First-principles data

Crystal  Symmetry  Functional  Atomic volume [Å³ per atom]
Sc2MgAg3  P-3m1  r²SCAN  19.3
BaPdPtGa2  P4/nmm  r²SCAN  21.1
C3H6Br2Cu2N6  P2_1/m  r2SCAN+rVV10  11.7
C4H8K2N4NiO10  P2_1/c  r2SCAN+U+rVV10  9.7
CdSn5Br12  C2/m  r2SCAN+rVV10  32.9
Sc6Te3Se2S  C2/m  r²SCAN  22.4
CeRu4Sb12  Im-3  r²SCAN  23.9
TiNi6Al6  Immm  r²SCAN  12.7